Computed values

At the r2SCAN on HSE06 geometries level, the complex formed by a Zr dopant on an Al site and a Sc dopant on an Al site in aluminum nitride (charge 0, spin 1/2, about C1 symmetry, nucleus: Al with 4 N at 1.88 to 1.89 Å, 5.31 Å from the atom with the most spin) (remark: the isotropic part lacks core polarization) shows an a_iso(²⁷Al) of 16.4 MHz and a ²⁷Al anisotropic hyperfine constant b (A∥ = a + 2b) of 0.79 MHz.